Computed values

We ran optPBE-vdW on ScAuZnIn (space group No. 216) and found that its density of states within about 0.4 eV of the Fermi level is 0.362 states/eV per atom.
We ran rVV10 on a neutral Br vacancy defect (VBr) (site 1 of 2) in InTaOBr<sub>4</sub> (space group No. 1) (28-atom host supercell, chemical potentials taken from the elemental phases) (remark: doubtful: it relaxed to a cell whose proportions differ from the given one's by over 8%) and found that its formation energy is 2.69 eV.